Computed values

PBEsol gives Ni$_{2}$Co$_{2}$CeLa$_{3}$N$_{2}$ [Fmmm] a volume of 18 Å³ per atom. HSE06 predicts that substitutional Sc on the Mg site in post-perovskite MgSiO$_{3}$ (1 of 6 replaced) has a theoretical widest gap near the Fermi level of 5.047 eV, a theoretical gap between filled and empty levels of 1.637 eV, a net spin moment of the cell of 1 μB and a largest spin moment on one atom of 0.589 μB. As measured, undoped MgSiO3 (enstatite, Pbca) has a band gap of 8.8 eV (300 K, normal-incidence specular reflectance). HISS predicts that the (11-20) facet of InNbTaC [P-6m2] (4.7-Å-thick slab) has a density of states within about 0.2 eV of the Fermi level of 0.373 states/eV per atom. r2SCAN predicts that substitutional Sb on the Nb site in 1T-NbS$_{2}$ [P-3m1] (1 of 9 replaced) (remark: doubtful: it includes the strain energy of another functional's geometry) has a substitution energy of 2.9 eV.